Simulation summary

Crystal	Symmetry	Case	Method	Remark	(PF/τ)_max (300 K) [×10¹⁰ W/(m K² s)]	(PF/τ)_max (600 K) [×10¹⁰ W/(m K² s)]	(PF/τ)_max (900 K) [×10¹⁰ W/(m K² s)]
monoclinic Ba2SrCaTe4	P2/m	positive charge carriers (holes)	r2SCAN+SOC	-	5.6	16	27
orthorhombic Sr2MgSbAs	Cmc21	positive charge carriers (holes)	HSE06+SOC	-	5.4	15	24
CaF2-type UN2	-	n-type carriers	r2SCAN+SOC	The undoped crystal's own electrons and holes change the coefficient by 10 μV/K or more up to 10¹⁹ per cm³ at 600 K and up to 10²⁰ at 900 K, and the second set's often at heavier doping and lower temperature too. Those values, of which some even have their sign reversed, hang on the gap, and on giving electrons and holes the same relaxation time. r2SCAN usually makes a gap too narrow. HSE06 gives these bands a gap of 1.35 eV	40	85	96
Zr2N2S	P-3m1	electrons	r2SCAN+SOC	The undoped crystal's own electrons and holes change the coefficient by 10 μV/K or more up to 10¹⁸ per cm³ at 900 K, and the second set's often at heavier doping and lower temperature too. Those values hang on the gap, and on giving electrons and holes the same relaxation time. r2SCAN usually makes a gap too narrow. HSE06 gives these bands a gap of 1.42 eV	6.1	17	31